compound, symmetry, functional, compression modulus [GPa]
trigonal RbLiZnO2, P3m1, MACE-MPA-0 (machine-learned potential), 66